{"formula": "BaPtGaPbGe", "sg": "Aem2", "xc": "LAK", "N(E) within ~0.4 eV of EF [states/eV per atom]": 0.372}
{"formula": "Sc15RuN16", "sg": "Im-3m", "xc": "TASK", "N(E) within ~0.4 eV of EF [states/eV per atom]": 0.144, "spin polarization near EF [%]": -69.09, "maximum spin magnetic moment on a single atom [Bohr magnetons]": 0.706}
{"formula": "Mn₂Ni₅Ge", "sg": "Pbam", "xc": "BEEF-vdW", "N(E) within ~0.4 eV of EF [states/eV per atom]": 0.559, "spin polarization near EF [%]": -19.70, "maximum spin magnetic moment on a single atom [Bohr magnetons]": 3.399}
{"formula": "Hf₃GeN₂", "sg": "P6₃/mmc", "xc": "DFT-r2SCAN", "N(E) within ~0.4 eV of EF [states/eV per atom]": 0.297}
{"formula": "BaSr3Pd", "sg": "Pm-3m", "case": "Rb substituting for Ba, 1 in 8", "xc": "DFT-PBEsol", "N(E) within ~0.4 eV of EF [states/eV per atom]": 0.863}
{"formula": "Ni2Cu3Al5", "sg": "Cm", "xc": "HISS", "N(E) within ~0.4 eV of EF [states/eV per atom]": 0.210}
{"formula": "Sc₆IrAg₅", "sg": "Immm", "xc": "DFT (LDA)", "N(E) within ~0.4 eV of EF [states/eV per atom]": 0.859}
{"formula": "SrInAlGe₂", "sg": "P3m1", "case": "tin-on-aluminum substitution, 1 out of 9", "xc": "DFT-HSE06", "N(E) within ~0.4 eV of EF [states/eV per atom]": 0.105}
{"formula": "Cu₃SbSe₄", "sg": "I-42m", "xc": "OFR2", "N(E) within ~0.4 eV of EF [states/eV per atom]": 0.383}
{"formula": "Ag₃Cu₂NiSn₂", "sg": "P-4m2", "case": "cobalt-on-nickel substitution, 1 out of 4", "xc": "DFT-r2SCAN", "N(E) within ~0.4 eV of EF [states/eV per atom]": 0.387}
{"formula": "W2B", "sg": "I4/mcm", "case": "Ga substituting for W, 1 in 16", "xc": "DFT-HSE06", "N(E) within ~0.4 eV of EF [states/eV per atom]": 0.377}
{"formula": "Ba₄In₂Te₅Se₃", "sg": "P1", "xc": "DFT-r2SCAN", "N(E) within ~0.4 eV of EF [states/eV per atom]": 0.095}